{"compound": "Ta6VC7", "space_group": "#166", "method": "SCAN", "electronic density of states near the Fermi level (within about 0.4 eV) [states/eV per atom]": 0.343}
{"compound": "V3CoGaSe8", "space_group": "#160", "system": "neutral Ga antisite on the Se site (next to 1 Co, 1 Ga and 2 V), 26 atoms per supercell", "method": "r2SCAN meta-GGA", "electronic density of states near the Fermi level (within about 0.4 eV) [states/eV per atom]": 0.288, "spin polarization around the Fermi energy [%]": 88.24, "net spin magnetization integrated over the cell [μB]": 11, "largest atomic spin magnetic moment [μB]": 1.859}
{"compound": "Zr3AlC2 MAX phase", "method": "DFT (PBEsol)", "electronic density of states near the Fermi level (within about 0.4 eV) [states/eV per atom]": 0.320}
{"compound": "YMnAl3", "space_group": "#221", "method": "r2SCAN meta-GGA", "electronic density of states near the Fermi level (within about 0.4 eV) [states/eV per atom]": 0.340, "Hill shear modulus [GPa]": 47.28, "Young's modulus (Voigt–Reuss–Hill average) [GPa]": 121.6, "elastic constant C11 [GPa]": 258.1, "elastic constant C12 [GPa]": 12.86, "elastic constant C44 [GPa]": 21.77}
{"compound": "HfZr2Rh2NiAl3", "space_group": "#8", "system": "neutral Hf antisite on the Rh site, 27 atoms per supercell", "method": "r2SCAN+SOC", "electronic density of states near the Fermi level (within about 0.4 eV) [states/eV per atom]": 0.521}
{"compound": "tetragonal yttrium disilicide", "system": "Ta incorporated on the Y sublattice, doped with 25% tantalum", "method": "DFT (PBEsol)", "electronic density of states near the Fermi level (within about 0.4 eV) [states/eV per atom]": 0.375}
{"compound": "Ta2PdSe6", "space_group": "#12", "method": "TM", "electronic density of states near the Fermi level (within about 0.4 eV) [states/eV per atom]": 0.181}
{"compound": "Ti5Ta3N4", "space_group": "P4mm", "system": "Cl substituting for N (site 4 of 4), 1 in 16", "method": "HSE06 hybrid DFT", "electronic density of states near the Fermi level (within about 0.4 eV) [states/eV per atom]": 0.474}
{"compound": "Sc2Rh4ZnSn", "space_group": "#166", "system": "Li incorporated on the Zn sublattice, 1 of 4 replaced", "method": "DFT (PBEsol)", "electronic density of states near the Fermi level (within about 0.4 eV) [states/eV per atom]": 0.238}
{"compound": "hP12-WB2", "space_group": "P63/mmc", "system": "Pd substituting for W, 25% Pd", "method": "HSE06 hybrid DFT", "electronic density of states near the Fermi level (within about 0.4 eV) [states/eV per atom]": 0.193}
{"compound": "HfZr3N4", "space_group": "C2/m", "system": "C substituting for N (next to 1 Hf and 5 Zr), 12.5% C", "method": "DFT (PBEsol)", "electronic density of states near the Fermi level (within about 0.4 eV) [states/eV per atom]": 0.290}
{"compound": "BaCuO2", "space_group": "P4/mmm", "system": "neutral Ba vacancy, 32-atom cell", "method": "DFT-LDA", "electronic density of states near the Fermi level (within about 0.4 eV) [states/eV per atom]": 0.743}